1. O (oxygen) (space group I4/mmm), under an applied pressure of 2 GPa: rev-vdW-DF2 theoretical Eg 0.00 eV
2. Al4Cu2Ta3 (space group C2/m): r2SCAN volume 15.2 Å3/atom